Crystal  System  Functional  Remark  (+/0) donor level below the conduction band [eV]  (0/−) acceptor level below the conduction band [eV]  (+/0) donor level above the valence band [eV]  (0/−) acceptor level above the valence band [eV]
N on O's site in amorphous InGaZnO4 of low density (4.75 g/cm³)  at an O site originally bonded to Ga at 1.81 Å, In at 2.05 Å, In at 2.21 Å  r2SCAN  a learned potential made the glass; not checked against measurements, and a related check on crystals missed; a single hole may be bound too weakly; one site in one model; may include the glass's own relaxation  1.43  0.68  0.18  0.93